## Ni at the Σ17 (530)[001] symmetric tilt grain boundary in bcc Mo, 1.15 solute atoms per nm²
r²SCAN results
remark: this method missed its lab check
solute segregation energy from its most stable site in bulk Mo to the most favourable segregation site (negative for exothermic segregation): -1.28 eV

## zircon-type ZrSiO$_{4}$, $\mathrm{La_{Zr}}$–$\mathrm{La_{Zr}}$ pair, charge -1, spin 1/2, about Cs symmetry, nucleus: La with 8 O at 2.27 to 2.49 Å, part of the defect, 2.39 Å from the atom with the most spin
HSE06 results
remark: the isotropic part lacks core polarization
isotropic part of the ¹³⁹La hyperfine tensor: -12.8 MHz
anisotropic HF constant b of ¹³⁹La (defined by A∥ = a + 2b): 36.6 MHz

## amorphous In-Ga-Zn oxide (In:Ga:Zn = 1:2:1), O atom (neighbours Ga at 1.85 Å (which has 4 O), Ga at 2.03 Å (5 O), In at 2.21 Å (4 O); 3.55 Å from the defect) at an O vacancy with one H 3.4 Å away (charge 0; as H on metal; the missing O was bonded to 1 In, 2 Ga and 1 Zn; the metals nearest to the vacant site are In at 1.8 Å, Zn at 2.0 Å, Ga at 2.5 Å, Ga at 3.2 Å and Ga at 3.3 Å)
r²SCAN results
remark: not checked against measurements; a learned potential made the glass; this form is never the stable one in HSE06
isotropic hyperfine interaction constant of the ¹⁷O nucleus: -31.9 MHz
smallest-magnitude principal value of the ¹⁷O hyperfine tensor: -21.1 MHz
¹⁷O HFC tensor principal value of intermediate magnitude: -21.2 MHz
largest-magnitude principal value of the ¹⁷O hyperfine tensor: -53.5 MHz

## hexagonal lanthana (P-3m1, #164), $\mathrm{Co_{La}}$, total magnetic moment 4 μB for q = 0 and 3 μB for q = -1
HSE06 results
remark: the host also self-traps holes; such energies were too low in their lab check
E$_{em}$ for hole capture at q = -1 (vertical, if radiative): 0.81 eV
vertical photoionization energy for hole emission from charge state 0: 3.37 eV

## adsorbate-free Si(001)-(2x1), band of the rock of GeH2 bonded to Ge (mixed with the wag of H bonded to Ge and Si; rock of GeH2 bonded to two Ge; one mode per cell) at the reacting site after the step Ge2H6(g) → Ge2H5* + H* (at the two atoms of one dimer (bare Ge and bare Ge)), supercell cross-section 2.4 nm²
PBEsol results
remark: not checked against measurements; the product may have lower forms; rough, from few k-points
IR band intensity per simulation cell (sum over both field directions parallel to the surface): 86 km/mol

## GeO$_{2}$(110) (rutile, P4_2/mnm, clean surface), etch step Br2(g) → Br (on 1 Ge) + Br (on 1 O) (Br2 breaking its Br-Br bond), supercell cross-section 1.07 nm²
r2SCAN+rVV10 results
remark: not checked against measurements; sensitive to the slab's thickness
adsorption energy of the pre-reaction complex (negative if exothermic): -0.75 eV
energy of the product state with respect to the non-interacting reactants: -0.49 eV

## low quartz (silicon dioxide), $\mathrm{Cu_{i}}$–$\mathrm{Hf_{Si}}$ pair, +2 charge state, S = 1/2, symmetry close to C1
PBEsol on HSE06 geometries results
net unpaired spin on all copper atoms combined: 0.60 electrons
net unpaired spin on all hafnium atoms combined: 0.00 electrons
net unpaired spin on all oxygen atoms combined: 0.40 electrons
net unpaired spin on all silicon atoms combined: 0.00 electrons

## TaN (Fm-3m), free-standing 3.08 nm thick (100) film, 14 atomic layers, 300 K, current along [011]
RPBE on rescaled r2SCAN geometries results
remark: not checked against measurements; partly reconstructed from the ideal cut
ballistic conductance per unit width: 59.2 G₀/nm
G$_{ballistic}$/A: 1.48 ×10¹⁵ S/m²
Sharvin conductance per unit area relative to the bulk value: 0.914
conductivity normalised by its bulk value at the same constant τ: 0.765

## IGZO (P2/m, #10), $\mathrm{Zn_{Ga}}$–$\mathrm{N_{O}}$ pair, cation-ordered structure, O site coordinated by 2 Ga + 2 Zn, average distance 1.99 Å, total magnetic moment 2 μB for q = +2 and 1 μB for q = +1, metastable configuration for q = +2
r²SCAN results
remark: one charge is never the lowest (negative U)
mass-weighted atomic displacement between the relaxed +2 and +1 charge states: 4.49 amu^½ Å
ΔR$_{max}$ between charge states +2 and +1: 0.40 angstrom

## V_O–H pair near the orthorhombic Hf$_{0.5}$Zr$_{0.5}$O$_{2}$(100)/amorphous SiO$_{2}$ heterointerface, a-SiO$_{2}$ side of interface 1, d = 0.6 Å
TASK results
remark: one site in one model; shallow levels aren't counted; the passivant doesn't stay bonded at the defect; includes a wider rearrangement of the stack
stable charge state (E$_{F}$ at VBM of orthorhombic Hf$_{0.5}$Zr$_{0.5}$O$_{2}$): 3 e

## non-crystalline In–Ga–Zn oxide with [In]:[Ga]:[Zn] = 5:1:3, In atom (bonded to 5 O; 3.95 Å from the defect) at an O vacancy with one H 3.7 Å away (charge +1; as H on metal; the missing O was bonded to 3 In and 1 Zn; the metals nearest to the vacant site are Zn at 1.6 Å, In at 2.1 Å, In at 2.6 Å, Zn at 3.0 Å and In at 3.0 Å)
r²SCAN results
remark: not checked against measurements; a learned potential made the glass; without the cell's charged background, about 0.2 eV higher per unit of positive charge; with the core hole its sign may differ
initial-state chemical shift of the In 1s binding energy from its mean in the defect-free film: -0.22 eV
initial-state In 1s core-level binding energy shift relative to the same atom in the defect-free structure: 0.02 eV

## SiCl$_{2}$F$_{2}$* → SiCl$_{2}$F* + F* on Si-terminated HfSi(210) (b < c < a)
harmonic transition-state theory on r2SCAN+rVV10//rev-vdW-DF2 results
remark: the same calculation in rev-vdW-DF2 missed its lab check on barriers; DFT didn't follow the whole path
decadic logarithm of the forward rate coefficient in s⁻¹ at 200 °C: 8.8
decadic logarithm of the forward rate coefficient in s⁻¹ at 300 °C: 9.3
decadic logarithm of the forward rate coefficient in s⁻¹ at 400 °C: 9.8
base-10 logarithm of the per-site reverse rate constant in s⁻¹ at 300 °C and unit coverages: -4.2
log10 of the reaction probability per gas-surface collision at 300 °C: -2.0

## reaction Ru(EtCp)2* → Ru(cyclo[C(CHCH3)CHCHCHCH])(EtCp)* + H* on Al-terminated RuAl(100) precovered with 22.3 Ru per nm², cell cross-section 1.61 nm^2
harmonic transition-state theory on r2SCAN+rVV10//rev-vdW-DF2 results
remark: the same calculation in rev-vdW-DF2 missed its lab check on clean surfaces' barriers; may include the slab's own magnetism; an adsorbate's ring lies on the surface, and has nearly left its metal; it may split as it lands; the search may have missed a lower arrangement of the layer; may be too fast, as any rise to the separated fragments isn't counted
decadic logarithm of the forward rate coefficient in s⁻¹ at 200 °C: 12.7
decadic logarithm of the forward rate coefficient in s⁻¹ at 300 °C: 12.8
decadic logarithm of the forward rate coefficient in s⁻¹ at 400 °C: 12.8

## ditantalum nitride (P-3m1, #164), freestanding (0001) thin film (t = 0.98 nm), 6 atomic planes, Ta termination top and bottom, bulk-truncated d$_{12}$(Ta–N) = 1.26 Å, 300 K, I ∥ [1-100]
r²SCAN results
remark: not checked against measurements
ballistic conductance per unit width: 7.10 G₀/nm
G$_{ballistic}$/A: 0.562 ×10¹⁵ S/m²
Sharvin conductance per unit area relative to the bulk value: 0.796
conductivity normalised by its bulk value at the same constant τ: 0.656

## bare Ge(100), with buckled dimers (p(2×2)), reaction ZrCp(NMe2)3 → Zr(C5H5)(NMe2)2* + NMe2* (dissociative adsorption), 1.28 nm² cell
rev-vdW-DF2//r2SCAN+rVV10 results
remark: r2SCAN+rVV10 missed its lab check on barriers; a higher saddle may lie on the way; the saddle covers only a later part of the step; the saddle covers only part of the step
reverse activation energy: 0.22 eV

## 2-atom In cluster on clean beta-phase Si$_{3}$N$_{4}$(0001), lowest-energy structure found, unreacted with the surface
PBEsol results
remark: the same calculation in r2SCAN+rVV10 missed its lab check; the surface is metastable, as it has a lower form
average adatom–adatom binding energy per atom of the cluster, isolated-adatom reference (positive = attractive): 0.43 eV
energy required to detach a single atom from the cluster onto the bare surface as an isolated adatom: 0.85 eV
energy released per atom on forming the adsorbed cluster from free gas-phase atoms (positive if exothermic): 3.39 eV

## β-gallium(III) oxide, $\mathrm{Li_{Ga}}$–$\mathrm{Fe_{Ga}}$ pair, charge +1, spin 3, on the Ga site with 4 O at a mean 1.84 Å and the Ga site with 6 O at a mean 2.00 Å, about C1 symmetry, nucleus: O with 2 Ga at 1.90 to 2.02 Å and 1 Li at 1.95 Å, 4.61 Å from the atom with the most spin
PBEsol on HSE06 geometries results
remark: not a gapped ground state in this method
¹⁷O A$_{iso}$: -5.29 MHz
anisotropic part b of the ¹⁷O hyperfine interaction (A∥ = a$_{iso}$ + 2b): -16.0 MHz
¹⁷O nuclear quadrupole coupling e²Qq/h: -7.91 MHz
Voronoi atomic spin population ρ: 0.634 electrons

## alpha-aluminum oxide, $\mathrm{H_{i}}$–$\mathrm{C_{O}}$ pair, spin magnetic moments of 0 and 1 μB in charge states +3 and +2, respectively, metastable in charge state +2
HSE06 results
remark: it has rearranged away from the named sites; one charge is never the lowest (negative U); one vibration describes it poorly; such values missed their lab check
electron–phonon coupling strength (Huang–Rhys factor) in charge state +3, from the geometry of charge state +2: 33
effective mode energy in charge state +3, one-dimensional +3/+2 configuration coordinate: 89 meV
electron–phonon coupling strength (Huang–Rhys factor) in charge state +2, from the geometry of charge state +3: 67
effective mode energy in charge state +2, one-dimensional +3/+2 configuration coordinate: 58 meV

## monoclinic zirconium dioxide (P2$_{1}$/c, #14), $\mathrm{H_{i}}$–$\mathrm{Nb_{Zr}}$ pair, charge +1, spin 1/2, about C1 symmetry, nucleus: Zr with 7 O at 2.05 to 2.26 Å, 3.41 Å from the atom with the most spin
DD-PBE0 on HSE06 geometries results
remark: hardly checked against measurements for such a metal; the isotropic part is numerically unsure by about 3 MHz; the isotropic part lacks core polarization
isotropic component of the ⁹¹Zr hyperfine tensor: -11.1 MHz

## wurtzite aluminum nitride (P6$_{3}$mc, #186), $\mathrm{Zr_{Al}}$–$\mathrm{Y_{Al}}$ pair, charge -1, spin 1, about Cs symmetry, nucleus: Al with 4 N at 1.86 to 1.89 Å, 2.91 Å from the atom with the most spin, mean of 2 alike
r2SCAN on HSE06 geometries results
remark: sensitive to the k-mesh
Voronoi atomic spin population ρ: 0.060 electrons

## interstitial Ga atom in the vicinity of the a-HfO$_{2}$/a-InGaZn$_{4}$O$_{7}$ interface, host a-HfO$_{2}$, depth from interface 2: 0.1 Å, bonded neighbors: 5 O at q = +3, 5 O at q = +1
r²SCAN results
remark: one site in one model; one charge is only metastable; the same calculation in HSE06 missed its lab check
(+3/+2) charge transition level above the VBM of amorphous InGaZn$_{4}$O$_{7}$: 3.14 eV
(+3/+1) charge transition level above the VBM of amorphous InGaZn$_{4}$O$_{7}$: 2.22 eV

## gaseous SiF4(NMe3), name: tetrafluoro(trimethylamine)silicon
binary-encounter-Bethe (BEB) theory on G0W0 levels//ωB97X-D3(BJ) results
remark: not checked against measurements
Maxwellian EII rate coefficient at kT_e = 2 eV: 8.6e-17 m³/s
Maxwellian EII rate coefficient at kT_e = 3 eV: 1.2e-15 m³/s
Maxwellian EII rate coefficient at kT_e = 5 eV: 1.2e-14 m³/s
Maxwellian EII rate coefficient at kT_e = 10 eV: 8.4e-14 m³/s

## tetragonal (P42/nmc) phase of ZrO$_{2}$ with cation-site Sc on 6.25% of cation sites and anion-site Cl on 3.12% of anion sites, zero external stress, random alloy modelled by one Zr$_{30}$Sc$_{2}$O$_{62}$Cl$_{2}$ SQS
r²SCAN results
remark: not checked against measurements; the tetragonal cell is distorted, and is tetragonal only on average
ε$_{∞}$ (mean): 5.01

## Mo_Zn-doped Zn$_{2}$SnO$_{4}$ (P$_{4122}$) at 12.5% site fraction, 3.1×10²¹ Mo/cm³, neutral dopants periodically arranged on sites with 6-fold oxygen coordination, undoped lattice constants from r2SCAN, SOC omitted
TASK on r2SCAN geometries results
remark: the same calculation in HSE06 missed its lab check
optical bandgap increase with E$_{F}$ raised rigidly in the undoped host bands to give the same electron count: 1.800 eV
optical effective mass of the undoped host in the rigid-band approximation at the same electron concentration: 0.619 m₀
unscreened plasma energy E$_{p}$ for an equal density of conduction electrons in the frozen band structure of the undoped crystal: 2.62 eV